DFT results

formula  symmetry  case  theory  remark  result  expt.
P63/mmc Cd(10-10) on F-43m BAs(110)  -  -  r2SCAN+rVV10  this method failed a lab check: work of separation  work of separation 1.01 J/m²  -
P63/mmc Ti(10-11) on Fd-3m Ge(100)  -  -  r2SCAN+rVV10  this method failed a lab check: work of separation  work of separation 3.18 J/m²  -
β-In0.25Ga1.75O3/β-Al1.25In0.25Ga0.5O3 on β-Al0.5Ga1.5O3(010)  -  -  a dielectric-dependent hybrid + SOC  -  electron barrier from the first layer into the second 1.01 eV; calculated first layer's gap 4.89 eV; calculated second layer's gap 6.02 eV  -
monoclinic HfZrO4(001) [ferroelectric hafnia (100)] grown on tetragonal ZrO2(001)  -  -  r2SCAN+rVV10  -  work of separation 3.49 J/m²; shortest distance across 2.13 Å; interface dipole 0.167 eV  -
rhombohedral Ga2O3(01-12) grown on Si2N2O(110)  -  -  r2SCAN+rVV10  -  work of separation 3.17 J/m²; shortest distance across 1.67 Å; interface dipole -0.765 eV  -
Pm-3m KZnF3(100) on P63/mmc WS2(0001)  -  -  r2SCAN+rVV10  -  work of separation 0.442 J/m²; shortest distance across 2.74 Å; interface dipole 0.292 eV  -
Si2N2O(110)/Ca3BN3(110) heterointerface  -  -  r2SCAN+rVV10 with HSE06 band edges  -  valence offset (film less substrate) -2.75 eV; conduction offset (film less substrate) 2.61 eV  -
P3121 BeF2(10-10) on Pnma ScAlO3(110)  -  -  r2SCAN+rVV10  -  work of separation 2.24 J/m²; shortest distance across 1.59 Å; interface dipole 2.12 eV  -
In2TeO6  P321  -  r²SCAN  -  calculated band gap 2.05 eV  -
Pbam Ru5Si3(100) on R-3c GaF3(0001)  -  -  r2SCAN+rVV10  this method failed a lab check: work of separation  work of separation 1.62 J/m²  -
YF3(010)/cubic ZrO2(110) heterointerface  -  -  r2SCAN+rVV10 with HSE06 band edges  -  valence offset (film less substrate) -3.44 eV; conduction offset (film less substrate) 1.88 eV  -
Ru(0001) on top of SrTiO3(100), lattice match 2  -  -  r2SCAN+rVV10 with HSE06 band edges  this method failed a lab check: a barrier's change between two metals on one substrate  electron barrier 0.360 eV; hole barrier 2.98 eV  Ru on SrTiO3: Schottky barrier for electrons = 1.5 eV (film, approximate, internal photoemission)
Ir(001)/zircon-type YVO4(100) interface  -  -  r2SCAN+rVV10 with HSE06 band edges  -  electron barrier 0.810 eV  -
rhombohedral MoS2(0001) grown on LaGaO3(110)  -  -  r2SCAN+rVV10  -  work of separation 0.377 J/m²; shortest distance across 3.06 Å; interface dipole 0.106 eV  -
Fm-3m NbC(100) on F-43m BeTe(100), fit 2  -  -  r2SCAN+rVV10 with HSE06 band edges  this method failed a lab check: a barrier's change between two metals on one substrate  electron barrier 1.83 eV; hole barrier 0.557 eV  -
GaS(0001)/SnS2(0001) heterointerface  -  -  r2SCAN+rVV10 with HSE06 band edges  -  valence offset (film less substrate) 1.18 eV; conduction offset (film less substrate) 1.17 eV  -
KMgF3(100) grown on ScF3(110), lattice match 3  -  -  r2SCAN+rVV10  -  work of separation 0.705 J/m²; shortest distance across 1.93 Å; interface dipole -1.92 eV  -
Pt(110) grown on Bi2Sn2O7(110)  -  -  r2SCAN+rVV10  -  shortest distance across 2.02 Å; interface dipole 0.669 eV  -
Ag4SiO4(101)/Ba2Bi2O5(10-1) heterointerface  -  -  r2SCAN+rVV10 with HSE06 band edges  -  valence offset (film less substrate) 0.130 eV; conduction offset (film less substrate) -0.801 eV  -
CuInSe2(110) grown on AlInAs2(112) [zincblende (110)], lattice match 2  -  -  r2SCAN+rVV10  -  work of separation 1.33 J/m²; shortest distance across 2.35 Å; interface dipole 0.109 eV  -
CoH6Mn2  Fm-3m, #225  -  r²SCAN  -  largest atomic moment 3.90 μB; magnetisation 0.00 T; size of the spin polarisation at Fermi level 0.00 %; lead of parallel spins over the best other order -114 meV per magnetic atom  -
Fm-3m PbTe(110) on P213 RuSi(110), fit 2  -  -  r2SCAN+rVV10  -  work of separation 1.69 J/m²; shortest distance across 2.65 Å; interface dipole -1.25 eV  -
HfTe3(10-1) on top of SrTa4O11(11-20)  -  -  r2SCAN+rVV10 with HSE06 band edges  this method failed a lab check: a barrier's change between two metals on one substrate  electron barrier 1.65 eV; hole barrier 3.26 eV  -
O12PbSnTa2Y2  P2/c, #13  partner: Ag(111)  r²SCAN  -  work of adhesion to Ag(111) by r2SCAN 1.32 J/m²; wetting ratio with Ag(111) by r2SCAN 0.73; energy of the interface with Ag(111) by r2SCAN 0.41 J/m²  -